Computed values

## SiTi (Pnma, No. 62), (0 1 1) surface plane, outer planes as cut: Si2/Ti2/Ti2/Si2 at depths of 0.0/0.8/1.5/2.3 Å, axes: 6.5 × 3.6 × 5.0 Å
optB88-vdW//rev-vdW-DF2 results
remark: not checked against measurements
work function Φ: 4.72 eV

## Mo (Im3̄m, No. 229), (5 3 3) surface plane, unreconstructed (211) vicinal
LDA on rescaled PBEsol geometries results
remark: not checked against measurements
work function Φ: 4.32 eV
lab value: Mo (Im-3m): work function = 4.53 eV (approximate, electrode metal)

## PtSi (Pnma, No. 62), (1 1 1) surface plane, outer planes as cut: Si/Pt/Pt/Si at depths of 0.0/0.8/1.1/1.9 Å, axes: 5.7 × 3.6 × 6.0 Å
rev-vdW-DF2 results
remark: not checked against measurements; the surface reconstructs far from this termination
work function Φ: 5.03 eV
lab value: PtSi (Pnma): work function = 4.97 eV

## CoSi2, (331) surface, fluorite structure, unreconstructed, terrace ending in a whole Si-Co-Si layer, vicinal to (111), lowest-energy edge termination in PBEsol at midway chemical potentials, whose least coordinated atom is Co with 6 neighbours, stoichiometric
RPBE on rescaled PBEsol geometries results
remark: not checked against measurements
work function Φ: 4.79 eV